Computed values

Compound  Case  Theory  Hirshfeld charge q(Al) [e]  Hirshfeld charge on each CH3 ligand [e]  Hirshfeld charge on the N,N'-diisopropylacetamidinato ligand [e]
gaseous AlMe2(iPr-amd)  name: (N,N'-diisopropylacetamidinato)dimethylaluminium  ωB97X-D3(BJ)  0.47  -0.23  0.00